Calculated properties

compound, symmetry, case, method, remark, result
Ta3AsP2, "P-6m2, no. 187", -, DFT-LDA, doubtful: it includes the strain energy of another functional's geometry, formation energy -0.88 eV per atom
cubic GaV4S8(001) surface, -, 14.3 Å slab, DFT (PBEsol), -, work function 5.17 eV